Simulation summary

Formula  Symmetry  System  Functional  Result  measured
manganese aluminum  No. 51  -  r²SCAN  largest atomic magnetic moment 3.32 Bohr magnetons; saturation magnetization 0.00 T; magnitude of the spin polarisation of the Fermi-level density of states 0.00 %; lowest energy among non-FM spin configurations, referenced to FM -35 meV per magnetic atom  MnAl (phase not stated): saturation magnetisation = 0.73 T; MnAl (τ, P4/mmm): ordered moment = 1.94 μB (for Mn)
Ag4CdO5  No. 87  -  r²SCAN  atomic volume 12 A^3/atom  -
La2Al9  Cmcm  -  r²SCAN  shear modulus 26 GPa; Young's modulus 70 GPa  -
SrPt3O6  C2/m  -  r²SCAN  density ρ 8.25 g/cc; decomposition energy (negative if stable) 216 meV/atom; cohesive energy of the solid 4.57 eV atom⁻¹  -
KNa3Ga4Te8  C2  -  r²SCAN+rVV10  density ρ 4.51 g/cc; cohesive energy of the solid 2.99 eV atom⁻¹  -
Mn7Ni8Al5  No. 160  (11-20)-oriented surface  r²SCAN  surface energy 1.8 J m-2  -
LiCuAl  No. 164  -  r²SCAN  heat of formation -0.2 eV atom⁻¹  -
InGaO2  No. 155  -  r²SCAN  magnetization M 0.0 μ_B/atom  -
Sc37Si30S7  No. 35  -  r²SCAN  atomic volume 19 A^3/atom  -
4H-indium mononitride  -  -  r²SCAN+rVV10  shear modulus 55 GPa; Young's modulus 146 GPa  -
Co3In6Te  No. 139  -  r²SCAN  shear modulus 41 GPa; Young's modulus 102 GPa  -
Pd6B  No. 148  -  r²SCAN  shear modulus 48 GPa; Young's modulus 132 GPa  -
Se8S  C2  -  the study of doping limits (r²SCAN+rVV10, against HSE06's band edges)  p-type doping limit relative to the valence band maximum -0.50 eV  -
ScSbSe3  Fddd  (100) surface, slab: large  r²SCAN+rVV10  adsorption energy of CO calculated with this run's functional -0.76 eV  -
Y3ThGe3  No. 161  -  r²SCAN  magnetization M 0.0 μ_B/atom  -
CaHgMo2O8  No. 13  H interstitial  the study of a defect in HSE06 (with r²SCAN+rVV10's lattice and size correction)  HSE06 defect formation energy of interstitial hydrogen in the +1 charge state (Fermi level at the VBM, H2 gas reservoir) -2.07 eV  -
spinel zinc aluminum sulfide  -  (3 1 0)-oriented surface  r²SCAN  surface energy 0.7 J m-2  -
K2PdS  No. 63  -  r²SCANh  magnetization M 0.0 μ_B/atom  -
anti-Ruddlesden-Popper Ba4Sb2O  -  -  r²SCAN  heat of formation -1.8 eV atom⁻¹  -
ScCuSb  P3m1  (10-13) surface  r²SCAN  surface energy 1.0 J m-2  -
SrPb2SbAs  No. 160  -  rev-vdW-DF2  theoretical ΔE (lowest direct gap − fundamental gap, free-standing 1L) 0.00 eV; single-layer E_vac − E_VBM (E_vac − EF for a metal) 3.88 eV; vacuum potential step across an isolated monolayer 0.42 eV; theoretical ΔEg (free-standing 1L − bulk) 0.10 eV; net magnetic moment per unit area of a freestanding monolayer 0 μB per nm²  -
B20 CoSi  P213  -  r²SCAN with the RPA's correction  RPA-corrected mean E_vac for a set of vacancies 1.06 eV  -
KZn2Ta2F15  No. 167  -  r²SCAN  atomic volume 15 A^3/atom  -
Hf2AlC MAX phase  P63/mmc  (20-21) surface  r²SCAN  surface energy 2.1 J m-2  -